| formula | symmetry | system | method | r2SCAN-calculated fluorine adsorption energy ΔE_F [eV] |
|---|---|---|---|---|
| Cu8Ge (copper germanide) | I4/mmm, no. 139 | (301)-oriented surface | r2SCAN | -0.369 |